{"compound": "amorphous SiO2 (densified)", "system": "reaction Si-O + H2 → Si-H + H-O of one molecule with one Si-O bond, one site chosen for a low-lying TS, d(Si–O) = 1.65 Å, ∠Si–O–Si = 124°, 4 O on the attacked Si, 2 Si on the leaving O", "method": "r2SCAN+rVV10", "remark": "barely checked against measurements; the glass is a bond-switching model; probably about 0.2 eV too low, to judge by coupled cluster on molecules", "relative TS energy ΔE_TS (w.r.t. the gas-phase reactant and guest-free glass) [eV]": 1.78, "E_a (from the molecule's lowest state next to the bond) [eV]": 1.45}
{"compound": "cyclo[CCCH2CH2CHCHCH2CH2]* on Ir(100)", "method": "r2SCAN+rVV10//rev-vdW-DF2", "remark": "the same calculation in rev-vdW-DF2 missed its lab check", "E_form using CH4 gas and H2 gas as references [eV]": 6.18}
{"compound": "monoclinic HfO2", "system": "interstitial H adjacent to an In-for-Hf substitution, charge +1, spin 1/2, about C1 symmetry, nucleus: O with 2 Hf at 2.07 to 2.11 Å and 1 O at 2.32 Å, with the most spin", "method": "HSE06", "p-projected spin magnetization within the atom's PAW sphere [electrons]": 0.526}
{"compound": "the reaction CH3OH* → CH3O* + H* on Ru(0001) precovered with 1.9 (Cp) per nm²", "system": "1.59 nm² cell", "method": "rev-vdW-DF2", "remark": "this method missed its lab check on clean surfaces' barriers", "activation energy from the adsorbed reactant [eV]": 0.49, "reverse E_a relative to isolated adsorbed products [eV]": 1.18}
{"compound": "reaction O2* → 2 O* on Si/Ti-terminated C54-TiSi2(131) (axes a < b < c)", "method": "r2SCAN+rVV10//rev-vdW-DF2", "remark": "the same calculation in rev-vdW-DF2 missed its lab check; it probably has a faster way to split; no saddle, as the path falls straight to the products", "top of the proposed energy profile, referenced to the adsorbed reactant [eV]": 0.14, "apparent activation energy along the proposed path, relative to the reactant in the gas phase [eV]": -2.98}